Formula & Space group & Case & Method & Result & expt. \\
\hline
HfSeIBr & Pnma & - & r2SCAN+rVV10 & E$_{form}$ -1.35 eV per atom & - \\
Li$_2$Mg$_2$Pt & R$\bar{3}$m & - & r2SCAN+rVV10 & net magnetic moment μ 0.00 μ_B/atom & - \\
K$_2$PdSe$_2$ & Immm & - & r2SCAN+rVV10 & net magnetic moment μ 0.00 μ_B/atom & - \\
N$_4$TiZr$_3$ & R$\bar{3}$m & - & anisotropic Eliashberg theory in PBEsol & anisotropic Eliashberg T$_c$ 9.2 K & - \\
CdLiO$_2$Rb & C2/m & - & DFT (r2SCAN) & computed energy band gap 1.73 eV & - \\
Ca$_2$Cu$_6$Ge$_6$Na & I4/mmm & - & DFT (r2SCAN) & line resistivity at 8 nm linewidth and 300 K (square cross-section, r2SCAN) 21.1 micro-ohm cm & - \\
AgAuTe4 & P2/c & - & r2SCAN+rVV10 & hyperbolic bandwidth 0.00 eV; CIE 1976 a,b chroma 5; L* value 79; CIELAB red–green component -3; CIE b* 4; solar absorptance of a flat surface 45 % & - \\
caesium hexafluorohafnate & Fm$\bar{3}$m & - & PBE0 & E$_{form}$ -3.57 eV per atom & - \\
AlLi$_2$Zn & Fm$\bar{3}$m & - & DFT (r2SCAN) & E$_{form}$ -0.10 eV per atom & - \\
Ca2(O2)F2 & P-3m1 & gap: HSE06, wavelength: 589, thickness: 500 & r2SCAN with independent particles and HSE06's gap & IPA optical dielectric constant 2.45 & - \\
OsBe2 & I4/mmm & - & DFT (r2SCAN) & E$_{form}$ -0.10 eV per atom & - \\
AsS$_2$ScSn & Pmn2$_1$ & temperature: 300 & Boltzmann equation in PET-OMAD (on a structure that the potential relaxed and DFT didn't) & average κ$_L$ at room temperature (MLIP, BTE) 3.80 W m-1 K-1; maximum directional lattice thermal conductivity κ$_{lat}$ at room temperature (BTE with MLIP force constants) 6.30 W m-1 K-1; Boltzmann-transport lattice thermal conductivity κ$_l$ along the poorest-conducting direction at room temperature from a machine-learned force field 1.60 W m-1 K-1; κ$_L$,max/κ$_L$,min at room temperature (MLIP, BTE) 3.96; average isotopically pure lattice thermal conductivity at room temperature (BTE, machine-learning potential) 3.90 W m-1 K-1; MLIP-BTE average phonon linewidth normalized by frequency at room temperature 1.5 % & - \\
CuPtTe$_3$ & R3m & - & DFT (PBE) & density 8.29 g cm⁻³; E$_{compound}$ − E$_{competing}$ phases 25 meV/atom; cohesive energy per atom 3.50 eV per atom; density of states at the Fermi energy 0.38 per eV per atom & - \\
HoOSbZn & P4/nmm & - & DFT (r2SCAN) & volume 19.3 Å3/atom & - \\
HgMg$_8$Pd & P4/mmm & - & DFT (r2SCAN) & volume 20.6 Å3/atom & - \\
CuLi$_2$Si$_2$ & I4$_1$/amd & - & DFT (r2SCAN) & volume 13.8 Å3/atom & - \\
BrClN$_2$Zn$_4$ & P2$_1$ & - & TASK & computed TASK lowest direct band gap minus fundamental band gap 0.01 eV & - \\
Ca$_2$Cl$_6$Pb & Pnnm & - & DFT (PBEsol) & net magnetic moment μ 0.00 μ_B/atom & - \\
HfSb & P6$_3$/mmc & - & DFT (r2SCAN) & density 10.04 g cm⁻³; E$_{compound}$ − E$_{competing}$ phases 31 meV/atom; cohesive energy per atom 5.05 eV per atom; density of states at the Fermi energy 0.52 per eV per atom & - \\
B$_2$Pt$_3$Tl & P6/mmm & - & DFT (PBEsol) & computed energy band gap 0.00 eV & - \\
In$_4$Sn & R$\bar{3}$m & - & r2SCAN+rVV10 & solar absorptance of a flat surface 9 %; −ε$_1$/ε$_2$ at 633 nm 2.75; R at 633 nm 91 %; visible light transmittance of a film 10 nm thick 13 %; reflectance difference between polarizations at 633 nm 3 points; avg. imaginary dielectric constant from band-to-band transitions (800–2500 nm) 94.3 & - \\
PdSnY & P6$_3$mc & - & DFT (r2SCAN) & net magnetic moment μ 0.00 μ_B/atom & - \\
CsSe$_3$Ta & Cmc2$_1$ & - & r2SCAN+rVV10 & net magnetic moment μ 0.00 μ_B/atom & - \\
S$_2$SnTa & P6$_3$/mmc & - & vdW-DF-cx & density 7.36 g cm⁻³; E$_{compound}$ − E$_{competing}$ phases -27 meV/atom; density of states at the Fermi energy 0.26 per eV per atom & density 7.31 g/cm³ (density from cell, neutron powder diffraction) \\